compound & symmetry & case & functional & result \\
\hline
MgZnSbN₃ & Cm, No. 8 & 1/1 SL & hybrid DFT (HSE06) & mean Zn–neighbor distance (4 nearest neighbors) 2.076 Å; mean Mg–neighbor distance (4 nearest neighbors) 2.084 Å \\
ordered Hg₀.₅Zn₀.₂₅Cd₀.₂₅S & Cm, No. 8 & 1/1 SL & hybrid DFT (HSE06) & mean Zn–neighbor distance (4 nearest neighbors) 2.385 Å; mean Cd–neighbor distance (4 nearest neighbors) 2.533 Å \\
ordered Mg₀.₅Zn₀.₅S₀.₂₅Se₀.₇₅ & Cm, No. 8 & - & hybrid DFT (HSE06) & mean Zn–neighbor distance (4 nearest neighbors) 2.469 Å \\